Computed values

## Sn replacing Cu at the coincidence-site interface joining the Al-terminated (001) face of θ-CuAl2 to the (001) face of TiN, one solute atom per 0.72 nm², with TiN strained 0.3% and 0.3% to fit a 1:4 surface-cell match at 0° rotation
PBEsol results
remark: the same calculation in r2SCAN missed its lab check; an idealized interface, with no sites tried inside the TiN
Rice-Wang strengthening energy per solute atom (positive = strengthening, negative = embrittling), solute remaining on the TiN surface: -0.30 eV